## Ba3Nb2O8 (01-12) grown on Ag2O (110)
r2SCAN+rVV10 results
work of separation: 1.08 J/m²
shortest distance across: 2.08 Å
interface dipole: -0.753 eV

## Pmmn TaNi3(100) on Fd-3m LiZn(111), fit 3
r2SCAN+rVV10 results
work of separation: 2.40 J/m²
shortest distance across: 2.32 Å
contact potential: 2.09 eV

## NbN on a Cd2SeTe (001) substrate
r2SCAN with HSE06 band edges results
remark: this method failed a lab check: a barrier's change between two contacts on one III–V crystal; this method failed a lab check: a barrier's change between two nitrides or other such compounds on Si or Ge
electron barrier: 0.213 eV
hole barrier: 0.883 eV

## Si2N2O (110)/YCrO3 (110) heterostructure
r2SCAN+rVV10 with HSE06 band edges results
valence offset (film less substrate): 0.352 eV
conduction offset (film less substrate): 2.57 eV

## PbTi3O7 (001)/In2Si2O7 (110) heterostructure
r2SCAN+rVV10 with HSE06 band edges results
valence offset (film less substrate): 1.49 eV
conduction offset (film less substrate): -0.00581 eV

## P63/mmc Zr(10-11) on C2/c Ba2ZnO3(001), fit 3
r2SCAN+rVV10 with HSE06 band edges results
remark: this method failed a lab check: a barrier's change between two metals on one substrate
electron barrier: 1.08 eV
hole barrier: 3.39 eV

## I4/mmm In(101) on P63/mmc Ti2AlC(0001)
r2SCAN+rVV10 results
work of separation: 3.01 J/m²
shortest distance across: 2.87 Å
contact potential: -0.822 eV

## Pbca HfO2(001) on P63mc ZnO(10-10)
r2SCAN+rVV10 results
work of separation: 1.67 J/m²
shortest distance across: 1.95 Å
interface dipole: 0.405 eV

## Ta2C (0001) grown on Ca2Al2O5 (110)
r2SCAN+rVV10 results
shortest distance across: 1.94 Å
interface dipole: 1.80 eV

## ZrNi3 (10-10) grown on LaCu2 (10-11)
r2SCAN+rVV10 results
work of separation: 3.23 J/m²
shortest distance across: 2.38 Å
contact potential: 1.62 eV

## LiNbO2 (0001) grown on TiO2 (101) [I41/amd]
r2SCAN+rVV10 results
work of separation: 1.26 J/m²
shortest distance across: 1.77 Å
interface dipole: -3.43 eV

## BaI2 (100) grown on cubic HfO2 (110)
r2SCAN+rVV10 results
work of separation: 0.401 J/m²
shortest distance across: 3.06 Å
interface dipole: -0.398 eV